| Formula | Symmetry | Case | Functional | Remark | Result |
|---|---|---|---|---|---|
| Ba3 Sr1 | - | slab cut parallel to the (001) plane, about 14 Å thick ({110} on the underlying cubic axes), with Hg for the outermost Ba | MS-PBEl | - | work function 2.53 eV |
| NbInS2 | P-6m2 | (11-20) surface, 6.6 Å film | DFT-r2SCAN | - | mean NN distance 2.523 Å; slab thickness d between the centres of the outermost atoms 5.156 Å; minimum nearest-neighbour distance 2.365 Å |
| Ni1 Pt1(11-20) surface | P3m1 | 4.0 Å film | PET-OMat-S (machine-learned potential) | - | γ_surf 2.10 J/m² |
| Ir1 Ru1 Si2 Sr1 | I-4m2 | - | DFT-PBEsol | - | elastic constant C33 133.2 GPa; elastic constant C44 80.40 GPa; Poisson's ratio (Voigt–Reuss–Hill average) 0.207; aggregate compressional wave velocity VP 5.150 km s⁻¹; transverse sound velocity vt of the polycrystalline aggregate 3.130 km s⁻¹; θD from elastic constants 396.0 K |
| Hf3 N8 Sc5 | R-3m | S on the N site (SN) (next to 3 Hf and 3 Sc), 1 in 16 | DFT-PBEsol | - | DOS near EF (about ±0.4 eV) 0.225 states/eV per atom |
| Cu4 Ni1 Pd1 Zn6 | I4/mmm | - | revTPSS | - | DOS near EF (about ±0.4 eV) 0.332 states/eV per atom |
| As3 Au1 La2 Rh4 | P-4m2 | neutral Rh vacancy defect (VRh) (site 2 of 3), 30-atom cell | DFT-PBEsol | - | DOS near EF (about ±0.4 eV) 0.581 states/eV per atom |
| YIn6 | P4/nbm | (101) surface, 7.7 Å film | DFT-r2SCAN | - | mean NN distance 3.030 Å; slab thickness d between the centres of the outermost atoms 7.475 Å; minimum nearest-neighbour distance 2.916 Å |
| Bi1 K1 Se1 Te1(11-20) surface | R3m | 4.4 Å film | GAM | - | γ_surf 0.14 J/m² |
| Au1 Cu11 Ga12 Mn12 | P-62m | - | HSEsol | - | DOS near EF (about ±0.4 eV) 0.323 states/eV per atom; electron spin polarization in an energy window around EF -51.66 %; maximum site-projected spin moment 4.021 Bohr magnetons |
| As2 Ga1 In3 P2 | R3m | Ge on the As site (GeAs) (site 3 of 4), 1 in 12 | DFT-PBEsol | doubtful: it relaxed to a cell whose proportions differ from the given one's by over 8% | theoretical HOMO-LUMO energy gap ΔEHL 0.000 eV |
| Ga1 Mg1 Ni2(110) surface | P4/mmm | 4.1 Å film | MS-PBEl | doubtful: it includes the strain energy of another functional's geometry | γ_surf 1.27 J/m² |
| Ca1 Pb4 S5 | I4/m | Ga on the Pb site (GaPb), 1 in 12 | DFT-HSE06 | - | theoretical largest gap near EF 0.881 eV; theoretical HOMO-LUMO energy gap ΔEHL 0.000 eV |
| CrIr | P-6m2 | - | DFT-r2SCAN | - | DOS near EF (about ±0.4 eV) 0.895 states/eV per atom |
| ZrIr2Zn | Fm-3m | (110) surface, 6.6 Å film | r2SCAN-L | doubtful | DOS near EF (about ±0.2 eV) 0.613 states/eV per atom |
| La2 N2 Ni1 | I4/mmm | C on the N site (CN), 1 in 10 | DFT-PBEsol | - | energy of substitution 2.94 eV |